DFT results

crystal, case, method, remark, result
"a-C:H (36 at.% H, C96H54)", "one Xe atom, diffusion bottleneck in a single cell, its center 1.63 Å from the closest atom of the guest-free glass, closest contact d(Xe–H) = 2.22 Å", r2SCAN on r2SCAN+rVV10 geometries, not checked against measurements; the glass is a bond-switching model, "permeation barrier (highest point on the lowest-barrier path through the glass, relative to the free gas) 4.12 eV; migration barrier from the lowest-energy site to the highest saddle point on the most favorable path through the glass 4.15 eV"
amorphous organosilicate dielectric (SiCOH) averaging 0.33 methyl groups per silicon atom (simulated as Si30C10O55H30), "one CO molecule, diffusion bottleneck in a single cell, its center 1.69 Å from the closest atom of the guest-free glass, closest contact d(O–H) = 2.41 Å", rev-vdW-DF2 on r2SCAN+rVV10 geometries, not checked against measurements; the glass is a bond-switching model, "permeation barrier (highest point on the lowest-barrier path through the glass, relative to the free gas) 0.48 eV"
densified amorphous SiO2, one N2 molecule, r2SCAN+rVV10, not checked against measurements; the glass is a bond-switching model, "median Ea for permeation (highest transition state on the easiest route through the glass vs. the free gas, n = 5 cells) 2.02 eV; permeation barrier including zero-point energy, from the gas phase to the top of the easiest path through the glass (median over 5 cells) 2.09 eV; median migration energy Em of 5 model cells (deepest site to the peak of the lowest-barrier path across the glass) 1.99 eV; migration energy Em including zero-point energy (highest point of the easiest path across the glass, relative to the most stable site, 5-cell median) 2.01 eV"
organosilicate glass (SiCOH) with CH2 as a quarter of its bridges (modelled as Si32C16O48H32), "one N2 molecule, at one cell's bottleneck, in a ring of 7 Si, 1 C and 6 O atoms, centred 1.53 Å from the nearest atom of the undisturbed glass, closest contact N to H 2.38 Å", rev-vdW-DF2 on r2SCAN+rVV10 geometries, "not checked against measurements; the glass is a bond-switching model; the top is approximate, as no saddle converged", "permeation barrier (highest point on the lowest-barrier path through the glass, relative to the free gas) 1.01 eV; migration barrier from the lowest-energy site to the highest saddle point on the most favorable path through the glass 1.29 eV"
methylated silica glass (SiCOH) with three Si atoms for every two methyl groups (simulation cell Si27C18O45H54), one HF molecule, rev-vdW-DF2 on r2SCAN+rVV10 geometries, "not checked against measurements; the glass is a bond-switching model; in some cells what the saddle joins is unconfirmed, or a lower path may be missing, or the top is approximate, as no saddle converged, or the gas only turns or shifts at the saddle, or one of the path's saddles is unconfirmed, so the barrier may be too low", "median Ea for permeation (highest transition state on the easiest route through the glass vs. the free gas, n = 5 cells) -0.15 eV; median migration energy Em of 5 model cells (deepest site to the peak of the lowest-barrier path across the glass) 0.41 eV"
amorphous SiOCN with 11% H (modelled as Si40O40N18C10H14), "one Ar atom, at one cell's bottleneck, in a ring of 11 Si, 2 C, 2 N and 7 O atoms, centred 2.28 Å from the nearest atom of the undisturbed glass, closest contact Ar to H 2.42 Å", PBE0-D3(BJ) on r2SCAN+rVV10 geometries, not checked against measurements; the glass is a bond-switching model, "permeation barrier (highest point on the lowest-barrier path through the glass, relative to the free gas) 0.30 eV; migration barrier from the lowest-energy site to the highest saddle point on the most favorable path through the glass 0.55 eV"
P2O5-SiO2 glass with an atomic ratio Si:P of 8:1 (model composition Si32P4O74), one Kr atom, r2SCAN on r2SCAN+rVV10 geometries, "not checked against measurements; the glass is a bond-switching model; in some cells the gas only turns or shifts at the saddle, or counted from a lower form of the glass", "median Ea for permeation (highest transition state on the easiest route through the glass vs. the free gas, n = 5 cells) 1.82 eV; median migration energy Em of 5 model cells (deepest site to the peak of the lowest-barrier path across the glass) 1.74 eV"
hydrogenated amorphous silicon carbonitride (SiCN:H) with 39% H (modelled as Si36N22C28H54), "one H2O molecule, at one cell's bottleneck, centred 1.24 Å from the nearest atom of the undisturbed glass, closest contact H to N 1.76 Å", r2SCAN+rVV10, "not checked against measurements; the glass is a bond-switching model; for the intact gas, which may also react with the glass", "permeation barrier (highest point on the lowest-barrier path through the glass, relative to the free gas) 0.78 eV; migration barrier from the lowest-energy site to the highest saddle point on the most favorable path through the glass 1.51 eV; zero-point energy correction to the permeation barrier 0.10 eV"